Calculated properties

## intermediate 2 of the Si(OSiH₃)₃-OH + HF₂⁻ reaction in water (Si–O scission, cluster model of SiO₂), 3 further explicit waters, etchant at 1 mol/L, associative path; at this point: adduct
B3LYP-D4/C-PCM results
Si–O distance to the leaving group: 1.808 Å
Si–F bond distance (new bond): 1.749 Å
bond angle between the newly attached and departing groups: 178 degrees

## first transition state (TS1) of Si–O bond cleavage by H2O, assisted by H₃PO₄, in the Si(OH)₃-OSi(OH)₃ cluster model of SiO₂ in water, 3 further explicit waters, etchant at 1 mol/L, associative path; at this point: Si-O forms
B3LYP-D4/C-PCM results
Si–O distance to the leaving group: 1.631 Å
imaginary frequency (absolute value): 159 1/cm
d(Si–O) of the forming bond: 2.283 Å
∠(incoming group···central atom–leaving group): 81 degrees

## product complex of the gas-phase ligand exchange MoO2(acac)2 + Si2H6 → MoH(O)2(acac) + CH3C(O)CHC(CH3)OSiH2SiH3, singlet; acac: acetylacetonate
ωB97X-D3(BJ) results
Si–O distance (bond formed in the reaction): 1.70 Å
Mayer bond index of the Si-O bond that the reaction creates: 1.08

## the second intermediate in the aqueous cleavage of the Si-O bond of SiF3-OSiH3 (a cluster model of SiO2) by water, 3 further explicit waters, in pure water, associative path; at this point: adduct
B3LYP-D4/C-PCM results
Si–O distance to the leaving group: 1.674 Å

## the second transition state in the aqueous cleavage of the Si-O bond of Si(OH)3-OSiH3 (a cluster model of SiO2) by OH⁻, 2 further explicit waters, etchant at 1 mol/L, associative path; at this point: Si-O breaks
B3LYP-D4/C-PCM results
Si–O distance to the leaving group: 2.199 Å
imaginary frequency (absolute value): 166 1/cm

## fourth transition state in the aqueous cleavage of the Si-O bond of Si(OSi(OH)3)2F-OSi(OH)3 (a cluster model of SiO2) by water (helped by H3PO4), 3 further explicit waters, etchant at 1 mol/L, associative path; at this point: Si-O breaks
B3LYP-D4/C-PCM results
Si–O distance to the leaving group: 2.243 Å
imaginary frequency (absolute value): 103 1/cm

## intermediate in the aqueous cleavage of the Si-O bond of Si(CH3)3-OSiH3 (a cluster model of a low-k organosilicate) by NH2O⁻, 3 further explicit waters, etchant at 1 mol/L, associative path; at this point: adduct
B3LYP-D4/C-PCM results
Si–O distance to the leaving group: 1.833 Å

## 1st TS for Si-O cleavage with HF₂⁻(aq) as the etching species and the Si(OSiH₃)₃-OH cluster standing in for SiO₂, 3 further explicit waters, etchant at 1 mol/L, associative path; at this point: Si-F forms and 2 H transfers
B3LYP-D4/C-PCM results
Si–O distance to the leaving group: 1.648 Å
imaginary frequency (absolute value): 122 1/cm
d(Si–F) of the forming bond: 2.273 Å
∠(incoming group···central atom–leaving group): 83 degrees